Computed values

Task: estimate the r2SCAN result for a Ga atom (bonded to 4 O; 3.69 Å from the defect) at an O vacancy holding one H (charge +1; as H on metal; the missing O was bonded to 2 In and 1 Ga; nearest metals Ga at 1.9 Å, In at 2.1 Å, In at 2.5 Å, Ga at 3.5 Å and In at 3.5 Å) in amorphous InGaZnO4 cooled from the melt at 270 K/ps (remark: not checked against measurements; a learned potential made the glass; without the cell's charged background, about 0.2 eV higher per unit of positive charge; with the core hole its sign may differ).
Answer: initial-state Ga 1s core-level shift (CLS) from the mean Ga binding energy in the defect-free film 0.62 eV and initial-state Ga 1s core-level shift (CLS) from the same atom's binding energy in the pristine structure 0.02 eV